Simulation summary

Task: estimate the r²SCAN result for Zr$_{2}$TiSi$_{3}$O$_{12}$ (space group P2).
Answer: calculated band gap 4.65 eV

Task: estimate the GGA-PBEsol result for an In substitutional on Ge (InGe) in GeFe$_{2}$O$_{4}$ (space group I4$_{1}$/amd) (on 1 of 4 sublattice sites).
Answer: unit-cell parameter a 5.955 Å, unit-cell parameter c 8.440 Å, ⟨d$_{NN}$⟩ (dopant site, 4-fold coordination) 2.043 Å and ΔV$_{atom}$/V$_{atom}$ 3.104 %

Task: estimate the rVV10 result for FeB-type TiSi (remark: doubtful: it includes the strain energy of another functional's geometry).
Answer: formation energy from the elements -0.66 eV per atom
In experiments on TiSi (Pnma), the formation enthalpy is -39.2 kcal/mol, or -0.85 eV/atom (orthorhombic).

Q: What does GGA-PBE give for the (0001) surface of WPb2 (space group P6222) (12.7 Å film)?
A: The density of states within about 0.2 eV of the Fermi energy is 0.820 states/eV per atom.

Task: estimate the GGA-PBEsol result for a (11$\bar{2}$0) slab of GaAlNP (space group R3m) (thickness t = 7.1 Å).
Answer: IP 5.43 eV

Q: What does PBE0@PBE give for the (110) surface of zinc-blende SiGe (space group F-43m) (7.9 Å film, hydrogen-capped)?
A: The IP is 5.26 eV.

Task: estimate the PBE+D3(BJ) result for a 2D sheet of ordered AlTe$_{0.5}$Se$_{0.5}$ (space group R3m) (layer number N = 1) (remark: doubtful).
Answer: IP 5.16 eV

Task: estimate the HSE06@PBE result for the (110) surface of Zn2GeO4 (space group I-42d) (7.6 Å film).
Answer: IP 8.91 eV